monoclinic In₃Ag₅Se₄ (Cm)
functional: DFT-PBEsol
avg. 1NN shell distance (Se site): 2.674 angstrom

monoclinic Ni₃Cd₃Se₄ (Pm)
functional: DFT-PBEsol
avg. 1NN shell distance (Se site): 2.620 angstrom

monoclinic Y₄Bi₂NbSbSe₁₄ (C2/m)
functional: DFT-PBE
avg. 1NN shell distance (Se site): 2.814 angstrom

monoclinic InScAl₂Se₆ (Cm)
functional: DFT-r2SCAN
avg. 1NN shell distance (Se site): 2.524 angstrom